Calculated properties

reaction MoH2Cp2* + O* → MoH2(cyclo[CCHCHCHCH])(Cp)* + OH* on Mo(110) precovered with 11.4 O per nm², lateral cell area: 1.75 nm² / harmonic transition-state theory on rev-vdW-DF2 (remark: this method missed its lab check on clean surfaces' barriers; the layer rearranges into a lower form than its reference; the layer has a lower arrangement that the search missed; the layer rearranges into a higher form than its reference, and a lower one may exist; may be too fast, as any rise to the separated fragments isn't counted) / log10 k_fwd (s⁻¹ per site, unit coverages) at 200 °C 0.2 / log10 k_fwd (s⁻¹ per site, unit coverages) at 300 °C 2.7 / log10 k_fwd (s⁻¹ per site, unit coverages) at 400 °C 4.5
the reaction CCHCCHO* + O* → CCHCCO* + OH* on Ru(10-11) / harmonic transition-state theory on rev-vdW-DF2 (remark: this method missed its lab check on barriers) / log10 k_fwd (s⁻¹ per site, unit coverages) at 200 °C -4.8 / log10 k_fwd (s⁻¹ per site, unit coverages) at 300 °C -1.7 / log10 k_fwd (s⁻¹ per site, unit coverages) at 400 °C 0.5 / 300 °C reverse rate constant per site at unit coverages, log10(k/s⁻¹) 2.0